First-principles data

| compound | symmetry | theory | result |
|---|---|---|---|
| orthorhombic BeCu$_{2}$GeS$_{4}$ | Ama2 | SevenNet-0 (machine-learned potential) | volume 17.7 Å³/atom |
| AlB2-type BaGa2 | P6/mmm | WC | mean density of states in a window of roughly ±0.2 eV centred on E$_{F}$ 0.666 states/eV per atom; avg. Fermi velocity v$_{F}$ 2.979 10⁵ m/s |